Calculated properties

Pb2SiGeO8 (Pm, No. 6)
functional: r2SCAN+D3(BJ)
remark: doubtful: it includes the strain energy of another functional's geometry
energy of mixing from PbSiO4 and PbGeO4 in the Pmn21 structure: 2.192 meV/atom